intermetallic Pd₅Cu₄ (I4/mmm), Cu_Pd× (next to 6 Cu and 6 Pd), 27-atom host supercell, Cu-rich regime by PBEsol -> formation energy -0.24 eV
intermetallic Ti₃Ru₂ (P4/mmm), V_Ti× (site 4 of 4), 40-atom host supercell, Ru-rich regime by PET-OMAD-S (machine-learned potential) -> formation energy 1.77 eV